DFT results

Within r2SCAN meta-GGA, tetragonal VMnCo₂ [P4/mmm] is found to have a V 3d electron count per atom (filled states) of 3.9, a DOS-weighted average of E − EF over occupied V 3d states of -2.38 eV, a Mn 3d electron count per atom (filled states) of 5.8, a DOS-weighted average of E − EF over occupied Mn 3d states of -2.48 eV, a Co 3d electron count per atom (filled states) of 7.8 and a DOS-weighted average of E − EF over occupied Co 3d states of -2.58 eV.

orthorhombic Mn₅SiP₂ [Immm] was studied in r2SCAN meta-GGA, where its Mn 3d electron count per atom (filled states) equals 5.8, its DOS-weighted average of E − EF over occupied Mn 3d states equals -2.73 eV, its Si 3p electron count per atom (filled states) equals 3.3, its DOS-weighted average of E − EF over occupied Si 3p states equals -3.59 eV, its P 3p electron count per atom (filled states) equals 4.0 and its DOS-weighted average of E − EF over occupied P 3p states equals -4.48 eV.

Within r2SCAN+rVV10, orthorhombic BaPdBi₂ [Cmmm] is found to have a Bi 6p electron count per atom (filled states) of 3.7 and a DOS-weighted average of E − EF over occupied Bi 6p states of -2.94 eV.

Within r2SCAN+rVV10, monoclinic Hg₂BrF₃ [C2/m] is found to have a Hg 5d electron count per atom (filled states) of 9.9, a centroid of the occupied Hg 5d PDOS (E_VBM = 0) of -4.36 eV, a Br 4p electron count per atom (filled states) of 5.4, a centroid of the occupied Br 4p PDOS (E_VBM = 0) of -1.50 eV, a F 2p electron count per atom (filled states) of 5.7 and a centroid of the occupied F 2p PDOS (E_VBM = 0) of -2.64 eV.

Within r2SCAN meta-GGA, tetragonal Sc₅Mg₄Pt₄ [I4/m] is found to have a Sc 3d electron count per atom (filled states) of 1.9, a DOS-weighted average of E − EF over occupied Sc 3d states of -2.09 eV, a Pt 5d electron count per atom (filled states) of 9.2 and a DOS-weighted average of E − EF over occupied Pt 5d states of -3.74 eV.

BaSr2MgCl8 [P2/m] was studied in r2SCAN+rVV10, where its Ba 5p electron count per atom (filled states) equals 6.0, its centroid of the occupied Ba 5p PDOS (E_VBM = 0) equals -10.52 eV, its Cl 3p electron count per atom (filled states) equals 5.8 and its centroid of the occupied Cl 3p PDOS (E_VBM = 0) equals -1.18 eV.

VCl3·6H2O [P21/c] was studied in r2SCAN+U+rVV10, where its Cl 3p electron count per atom (filled states) equals 5.6 and its centroid of the occupied Cl 3p PDOS (E_VBM = 0) equals -1.92 eV.

Within r2SCAN meta-GGA, cubic CoIr₃ [Pm3̄m] is found to have a Co 3d electron count per atom (filled states) of 7.6, a DOS-weighted average of E − EF over occupied Co 3d states of -2.88 eV, an Ir 5d electron count per atom (filled states) of 7.9 and a DOS-weighted average of E − EF over occupied Ir 5d states of -3.66 eV.